First-principles data

Crystal	Case	Method	Remark	Impurity segregation energy from substitutional solution in bulk iridium, energetically most favourable site (negative if bound) [eV]
Ta at the Σ5 (210)[001] symmetric tilt grain boundary in fcc Ir	one solute atom per 0.83 nm²	GGA-PBEsol	the same calculation in r2SCAN missed its lab check	-0.18